film of A15 Nb3Au (100) on cubic C (100)
functional: r²SCAN+rVV10
remark: this method failed a lab check: work of separation
work of separation: 5.25 J m-2

film of tetragonal TiAl3 (001) on rhombohedral Sb (0001)
functional: r²SCAN+rVV10
work of separation: 1.64 J m-2
shortest interatomic distance across the interface: 2.72 angstrom
work function of TiAl3 minus that of Sb: 0.15 eV

crystalline TaZrC2 electrode on HfO2
functional: r²SCAN
remark: a learned potential made the glass
vacuum work function of the separated metal slab: 3.255 eV
work of separation W_sep without relaxation: 1.835 J m-2

film of cubic GaP (100) on defect chalcopyrite ZnAl2Se4 (100)
functional: r²SCAN+rVV10
work of separation: 2.27 J m-2
shortest interatomic distance across the interface: 2.29 angstrom
interface dipole barrier: 0.02 eV

film of cubic ScAs (100) on cubic ScSb (100)
functional: r²SCAN+rVV10
work of separation: 0.63 J m-2
shortest interatomic distance across the interface: 2.75 angstrom
work function of ScAs minus that of ScSb: 0.02 eV

tetragonal CuGaS2 (110) covered by tetragonal CuAlS2 (110)
functional: r²SCAN+rVV10 with HSE06 band edges
valence band step from CuGaS2 to CuAlS2: -0.30 eV

β-AlGaO3/β-Al1.25Ga0.75O3 on β-Al1.25Ga0.75O3(−201)
functional: a dielectric-dependent hybrid + SOC
conduction band step from β-AlGaO3 to β-Al1.25Ga0.75O3: 0.219 eV
calculated bandgap of β-AlGaO3: 6.386 eV
calculated bandgap of β-Al1.25Ga0.75O3: 6.704 eV

cubic CdTe (100) covered by hexagonal BaAgP (10-10)
functional: r²SCAN+rVV10 with HSE06 band edges
valence band step from CdTe to BaAgP: 1.15 eV
conduction band step from CdTe to BaAgP: 0.60 eV